According to r²SCAN, W_i in amorphous Si3N4 (charge +2, mean over cells' lowest sites) (remark: this method missed its lab check; a learned potential made the glass; the guest binds to a flaw of the glass in some cells) has a minimum interatomic distance to W of 1.97 Å. According to r²SCAN, W_i in amorphous SiO2 (charge +2, mean over cells' lowest sites) (remark: this method missed its lab check; a learned potential made the glass) has a minimum interatomic distance to W of 2.06 Å.